First-principles data

At the DFT (PBEsol) level, tetragonal Ga2AlP2N (I-4m2, No. 119) shows a hole effective mass mh* harmonically averaged over directions of 0.259 m₀, a VRH shear modulus G of 56.14 GPa, an E_VRH of 143.0 GPa, an elastic stiffness coefficient c11 of 194.9 GPa and an elastic stiffness coefficient c12 of 43.43 GPa.

According to DFT (PBEsol), monoclinic ScIn2GaN4 (C2/m, No. 12) (+1.5% biaxial strain parallel to (010)) has a strain-induced change in total energy of 6.009 meV per atom and an average in-plane stress (tensile positive) of 5.469 GPa.

At the rVV10 level, orthorhombic Ta3W6NbCo2 (Immm, No. 71) (remark: doubtful: it includes the strain energy of another functional's geometry) shows a ΔHf of 0.07 eV/atom.

According to MACE-MPA-0 (machine-learned potential), tetragonal La6MnZnN2 (I4/mmm, No. 139) (remark: without LO-TO splitting) has a highest phonon wavenumber at q = 0 (without LO–TO splitting) of 283 cm⁻¹.